DFT results

1. cubic HgCa2Sb (space group No. 225), biaxially strained by +3% in the (111) plane, cell otherwise fixed: LAK density of states within about 0.2 eV of the Fermi level 0.763 states/eV per atom, mean Fermi velocity 5.676 10⁵ m/s
2. trigonal AlAuBi2Se5 (space group No. 156), keeping the Y2AuAlSe5 lattice: rev-vdW-DF2 (remark: doubtful) density of states within about 0.2 eV of the Fermi level 0.158 states/eV per atom
3. trigonal In2BSb3 (space group No. 164), +2% (11-20) biaxial strain: PBEsol density of states within about 0.2 eV of the Fermi level 0.443 states/eV per atom, mean in-plane stress, positive in tension 1.778 GPa
4. K2PbCuBr6 (space group Fm-3m): revPBE (remark: doubtful) density of states within about 0.2 eV of the Fermi level 0.260 states/eV per atom